Computed values

fluorinated (-111) facet of m-HfO2 (θ_F = 18.3 nm⁻²), surface Hf atom (bonded to 3 O and 4 F, and to As of the adsorbate; 2.1 Å below the adsorbate-free surface's top heavy atom) beside intact adsorbed AsH3, θ = 0.76 nm⁻²
functional: r2SCAN ΔSCF on r2SCAN+rVV10 geometries
remark: its lab check passed, but had no case like this; the surface is metastable, as it has a lower form; a bond of the surface opens; less sure for a transition metal in a compound
ΔBE(Hf 4f7/2) vs. the substrate peak: 0.89 eV
initial-state contribution to the substrate-referenced hafnium 4f7/2 binding-energy shift: 0.77 eV
final-state contribution to the Hf 4f7/2 core-level shift relative to the substrate peak: 0.12 eV